Simulation summary

| Compound | Space group | Theory | Reflectance at 450 nm [%] | Reflectance at 550 nm [%] | Reflectance at 633 nm [%] | Reflectance at 650 nm [%] |
|---|---|---|---|---|---|---|
| Ba2AgAu2 | P4/mbm | r2SCAN | 39 | 55 | 56 | 56 |
| YMg2Cu3 | P63/mmc | r2SCAN | 48 | 59 | 72 | 73 |
| BaAuSn2As | Cmcm | r²SCAN+rVV10 | 53 | 52 | 53 | 53 |
| Ta3MnGa2C2 | P3m1 | r2SCAN | 48 | 47 | 50 | 50 |
| Ta2AuZn | Cmm2 | r2SCAN | 52 | 56 | 59 | 60 |
| Ti2RhGe2 | P4/mbm | r2SCAN | 48 | 48 | 50 | 50 |
| MoRhPt4 | C2/m | r2SCAN | 70 | 71 | 70 | 70 |
| CaZrBi | P4/nmm | r²SCAN+rVV10 | 41 | 36 | 38 | 43 |
| CaMg3Pt | P2_1/m | r2SCAN | 65 | 71 | 75 | 76 |
| Sc4GeN3 | P6_3/mmc | r2SCAN | 34 | 37 | 44 | 45 |
| MgMn2Pd5 | I4/mmm | r2SCAN | 62 | 63 | 62 | 63 |
| LaPtBN | P4/nmm | r2SCAN | 29 | 25 | 27 | 28 |
| AgZnAl14 | Amm2 | r2SCAN | 91 | 90 | 89 | 89 |
| BaSrRuO4 | I4mm | r2SCAN | 18 | 20 | 16 | 16 |
| ZrRhAl | Pnma | r2SCAN | 51 | 53 | 55 | 55 |
| HfZrBi4 | I422 | r²SCAN+rVV10 | 56 | 58 | 57 | 56 |